DFT results

[rev-vdW-DF2] reaction Ru(chd)(CO)3* → Ru(CO)3* + chd* on Ru(10-15) precovered with 11.8 H per nm², 1.69 nm² cell, chd: 1,3-cyclohexadiene (remark: this method missed its lab check on clean surfaces' barriers; DFT didn't follow the whole path): energy of the transition state relative to the gas-phase reactant = -1.15 eV
[RPBE//rev-vdW-DF2] *HCOOH → *CHOH + *O on Mo(110) predosed with iodine to 5.3 atoms nm⁻², 1.12 nm² surface supercell (remark: any barrier to entering the layer is left out): energy of the transition state relative to the gas-phase reactant = 0.50 eV